4H-SiC in P63mc, Ca on Si's site, 4H polytype, charge -1, spin 1/2, on the quasi-cubic site of Si, about Cs symmetry, nucleus: Si with 4 C at 1.86 to 1.90 Å, 1.86 Å from the atom with the most spin, mean of 3 alike | r²SCAN on HSE06 geometries | net spin on the atom (in its Voronoi cell): 0.000 electrons